Bi2AlS4I in C2/m was studied in DFT (r2SCAN), where its cell volume per atom equals 26 Å^3/atom.